According to r²SCAN, tetragonal TiRh6Ga [P4/mmm, #123] has a nearest neighbours (Rh–Rh) of 2.68 Å, a nearest neighbours (Rh–Ga) of 2.69 Å and a nearest neighbours (Ti–Rh) of 2.70 Å.
According to r²SCAN, La4FeRu3As4O4 [P-4m2] has a nearest neighbours (La–O) of 2.37 Å, a nearest neighbours (Ru–As) of 2.42 Å and a nearest neighbours (Fe–As) of 2.43 Å.